Within HSE06, La$_{3}$Y$_{2}$Ta$_{2}$O$_{12}$ (space group Cm) is found to have an enthalpy of mixing ΔH$_{mix}$ from the C2/m end members La$_{5}$Ta$_{2}$O$_{12}$ and Y$_{5}$Ta$_{2}$O$_{12}$ of 26.49 meV/atom.